Formula & Symmetry & System & Functional & Remark & Average outward breathing displacement of the defect's nearest neighbours [Å] & Maximum host-atom displacement Δr$_{max}$ [Å] \\
\hline
As$_{5}$Ga$_{2}$In$_{5}$P$_{2}$ & Imm2 & neutral Ga monovacancy, 28-atom host supercell & PBEsol & - & -0.296 & 0.523 \\
Hf2Cr3Al & R-3m & neutral Al-on-Hf antisite, 24-atom cell & r2SCAN & - & -0.002 & 0.061 \\
Ge$_{10}$SiSn & P3m1 & neutral Ge monovacancy (site 3 of 10), 48-atom host supercell & r2SCAN & - & -0.285 & 0.449 \\
As$_{2}$Ga$_{6}$InP$_{5}$ & R3m & neutral P monovacancy (site 1 of 5), 42-atom host supercell & r2SCAN & - & -0.127 & 0.532 \\
Pt4Cu5Ge & P-1 & neutral Pt vacancy (next to 8 Cu, 1 Ge and 3 Pt), 30-atom cell & r2SCAN & - & -0.058 & 0.171 \\
Hf$_{5}$Sb$_{3}$ & Fmmm & neutral Sb antisite on the Hf site (4-fold site), 32-atom host supercell & r2SCAN & - & 0.085 & 0.203 \\
Ca$_{4}$SSb$_{2}$ & I$\bar{4}$2d & neutral Sb monovacancy, 28-atom host supercell & r2SCAN & - & -0.015 & 0.496 \\
AgCo$_{4}$Ni$_{3}$ & P2/m & neutral Ag monovacancy, 32-atom host supercell & r2SCAN & - & -0.066 & 0.181 \\
Ca$_{2}$La$_{3}$Sn$_{3}$ & P6$_{3}$/mcm & neutral La monovacancy, 32-atom host supercell & r2SCAN & - & 0.049 & 0.315 \\
AlCo$_{2}$Mn & P4/mmm & neutral Co monovacancy, 32-atom host supercell & r2SCAN & - & 0.000 & 0.037 \\
Ca$_{2}$CrO$_{6}$Ta & C2/m & neutral Cr antisite on the Ca site, 40-atom host supercell & r2SCAN & not the ground state & -0.067 & 0.132 \\
MgSc2SnN4 & Pmm2 & neutral Sn vacancy, 32-atom cell & r2SCAN & - & 0.199 & 0.299 \\
Mo$_{2}$S$_{5}$Te$_{3}$Ti$_{2}$ & P3m1 & neutral S monovacancy (site 4 of 5), 36-atom host supercell & r²SCAN+rVV10 & - & 0.272 & 0.408 \\
InN$_{3}$Sc$_{2}$ & P4/mmm & neutral Sc monovacancy (site 2 of 3), 48-atom host supercell & r2SCAN & - & 0.140 & 0.191 \\
C$_{3}$Nb$_{2}$Zr$_{2}$ & R$\bar{3}$m & neutral Zr monovacancy, 28-atom host supercell & r2SCAN & - & 0.020 & 0.152 \\
CsH$_{4}$KPd & I$\bar{4}$m2 & neutral Pd monovacancy, 56-atom host supercell & HSE06 & - & -0.636 & 1.850 \\
NiCu2Si & I-4m2 & neutral Ni vacancy, 32-atom cell & r2SCAN & - & -0.023 & 0.112 \\
Sr2Rh3AgSb4 & P-4m2 & neutral Rh-on-Sb antisite (site 2 of 3), 30-atom cell & r2SCAN & - & -0.040 & 0.113 \\
CdSn6ZnO8 & Pm & neutral Sn vacancy (site 6 of 6), 32-atom cell & r²SCAN+D3(BJ) & - & 0.218 & 0.961 \\
ScSe$_{2}$Y & R3m & neutral Se monovacancy (site 2 of 2), 28-atom host supercell & r2SCAN & - & 0.015 & 0.036 \\
Hf$_{2}$Pd$_{9}$Sn & P4/mmm & neutral Hf monovacancy, 24-atom host supercell & r2SCAN & - & -0.016 & 0.165 \\
GeTi$_{3}$ & Pm$\bar{3}$n & neutral Ge monovacancy, 32-atom host supercell & r2SCAN & - & 0.028 & 0.047 \\
CoCrFeO$_{4}$ & Imma & neutral O monovacancy (next to 1 Co, 2 Cr and 1 Fe), 28-atom host supercell & r2SCAN & not the ground state & -0.001 & 0.117 \\
CuPd$_{5}$Sn$_{2}$ & Pbam & neutral Pd monovacancy (site 3 of 3), 32-atom host supercell & r2SCAN & - & -0.035 & 0.076 \\